DFT results

Task: estimate the PBEsol result for the Ti monomer at an A step (square microfacet) on Hf(0001).
Answer: first-neighbour Hf distance at the step foot 2.78 Å and Hirshfeld spin moment, absolute value, at the step's foot 0.85 μ_B